## SrAlGeH (P3m1)
PBEsol results
volume per atom: 18.9 Å^3/atom

## cubic TaP (Fm-3m, #225)
MS2 results
volume per atom: 15.9 Å^3/atom